Simulation summary

r²SCAN run on Al₇P₂AsSb₄ (R3m, no. 160), Ga(Al) defect (site 3 of 7), 1 out of 28 finished: a-axis lattice constant = 4.175 Å, lattice parameter c = 71.75 Å, doped-site bond distance d_avg, averaged over the 4 nearest neighbours = 2.610 Å, relative change in volume per atom = -0.083 %